{"formula": "RbNa2AsO4", "sg": "I-42m", "xc": "r2SCAN", "avg. Bader vol. (Rb) [Å^3]": 24.7, "avg. Bader vol. (Na) [Å^3]": 9.2, "avg. Bader vol. (As) [Å^3]": 8.1, "avg. Bader vol. (O) [Å^3]": 18.4}